Simulation summary

trigonal K₂Ag₃BH₄ (P3m1) by r2SCAN+rVV10 => formation energy -0.22 eV per atom
trigonal TiMoRe (P-3m1) by r²SCAN => formation energy -0.31 eV per atom
monoclinic CsBiO₂ (C2/c) by r2SCAN+rVV10 => volume 23.4 Å³ per atom
tetragonal YNbO4 (I41/a) by HSE => calculated band gap 5.46 eV [expt.: YNbO4 (C2/c): band gap = 4.1 eV]